## gas-phase dissociative ionization e⁻ + Co(C2Me2)(CO)(NO) → Co(C2Me2)(CO) + NO⁺ + 2 e⁻, C2Me2: 2-butyne
r2SCAN-D4//ωB97X-D3(BJ) results
remark: not checked against measurements
0 K thermochemical threshold energy: 12.29 eV

## removal of one hydrogen atom from an isolated CH3CHFCH3 molecule to leave CH3CFCH3, parent molecule: 2-fluoropropane
ωB97M-V//ωB97X-D3(BJ) results
remark: not checked against measurements
bond strength (BDE, 0 K): 4.12 eV

## the L12 Al3Sc(111) / CsCl-type IrAl(110) junction, listed from the bottom up, matched at 5:12 surface cells, strained by up to 1.8%, each crystal's close-packed rows turned from the last one's by 19°
LAK + Landauer transport results
remark: the same calculation in r2SCAN missed its lab check on sharp joins of pure metals; an idealized interface; a layer is distorted or partly rebuilt
resistance-area product: 6.27 fΩ m²
mode-averaged reflection probability of electrons injected from the bottom Al3Sc electrode: 79.2 %
R̄ for electrons incident from the upper IrAl: 61.4 %
area-normalized Landauer conductance: 0.1122 ×10¹⁵ S/m²

## amorphous oxide with a metal composition of In:Ga:Zn = 3:1:1, Zn atom (neighbours O at 1.93, 1.96, 2.02 and 2.12 Å; nearest metal Zn at 3.10 Å; 2.3 Å from the defect) at an O vacancy (charge +2; the missing O was bonded to 2 In and 2 Zn; nearest metals In at 2.0 Å, Zn at 2.3 Å, Zn at 2.3 Å, In at 3.0 Å and Zn at 3.4 Å)
HSE06 ΔSCF on r2SCAN geometries results
remark: not checked against measurements; a learned potential made the glass; includes a lasting rearrangement of the glass; without the cell's charged background, about 0.2 eV higher per unit of positive charge
core-electron binding energy shift ΔCEBE of Zn 2p from the Zn mean in the defect-free film: 0.80 eV

## clean GaAs(111)A-2×2, neutral P atom on As's site, 1.66 nm² cell
ωB97M-V//r2SCAN+rVV10 results
remark: r2SCAN+rVV10 missed its lab check
segregation energy from the sixth atomic layer to the second atomic layer (a fourfold site) (negative if favourable): 0.13 eV
segregation energy from the sixth atomic layer to the second atomic layer (a threefold site) (negative if favourable): 0.17 eV
E_seg, 6th → 4th layer (negative if favorable): 0.04 eV

## a-TiO2 (4.1 OH/nm²), reaction O-H* + Ru(chd)(CO)3 → O-Ru(CO)3(chd·H)* (Ru(chd)(CO)3 = tricarbonyl(1,3-cyclohexadiene)ruthenium), 1.46 nm² surface unit cell, gas-phase pressure of 10 Pa
transition-state theory on ωB97M-V//r2SCAN+rVV10 results
remark: r2SCAN+rVV10 missed its lab check on sticking probabilities; one patch of a glass that a learned potential made; the product can fall back, so it assumes a further step that takes 1 s
common logarithm of the net per-site reaction rate in s⁻¹ at 150 °C, competition from other reactions ignored: -4.7
common logarithm of the net per-site reaction rate in s⁻¹ at 250 °C, competition from other reactions ignored: -6.8
common logarithm of the net per-site reaction rate in s⁻¹ at 350 °C, competition from other reactions ignored: -8.2
common logarithm of the net per-site reaction rate in s⁻¹ at 450 °C, competition from other reactions ignored: -9.2

## lanthanum and niobium co-doped HfO2, monoclinic P21/c polymorph, 12.5% and 12.5% of cation sites respectively, fully relaxed, single Hf24La4Nb4O64 SQS
r2SCAN+rVV10 results
remark: not checked against measurements
E − E_Pca2_1: 9.1 meV per formula unit

## the aqueous cleavage of the Si-Si bond of SiH2F-SiH3 (a cluster model of silicon) by OH⁻, 3 further explicit waters, etchant at 1 mol/L, associative path
DLPNO-CCSD(T)/CBS//B3LYP-D4 plus ωB97M-V/SMD solvation results
remark: this method missed its lab check; rough, as its top isn't a saddle
effective activation Gibbs energy at 25 °C (maximum rise above the lowest preceding minimum, reactants included): 39.1 kJ mol⁻¹
log₁₀(k_TST/s⁻¹) per bond (25 °C, [etchant] = 1 M): 5.9